transition-state theory on optB88-vdW//r²SCAN+rVV10 (no better than guessing on published processes) predicts that the initial uptake of tricarbonyl(trimethylenemethane)ruthenium after the inhibitor bis(dimethylamino)dimethylsilane (100 Pa; a full layer wherever it stays) on clean ruthenium (0001) versus OH-terminated amorphous Al2O3 (7.2 OH/nm²) (precursor at 10 Pa) (remark: r2SCAN+rVV10 missed its lab check on sticking probabilities; first steps on ideal surfaces, not a film's selectivity; one patch of a glass that a learned potential made; the limits are for a further step that takes 1 s or no time; the slab has a lower form; this approach missed its lab check on selectivity; uptake on Ru(0001) may be too high) has a lower limit of log10 of the uptake rate on Ru(0001) over that on Al2O3 (150 °C) of 3.5 and a upper limit of log10 of the uptake rate on Ru(0001) over that on Al2O3 (150 °C) of 9.6.